Formula  Space group  System  Method  ΔE_sub [eV]
chalcopyrite CdSnAs₂  -  Ru incorporated on the Cd sublattice (Ru_Cd), 1 of 8 replaced  MACE-MPA-0 (machine-learned potential)  1.25
monoclinic ZrO₂  P2₁/c  Gd incorporated on the Zr sublattice (Gd_Zr), 1 of 8 replaced  GGA-PBEsol  2.73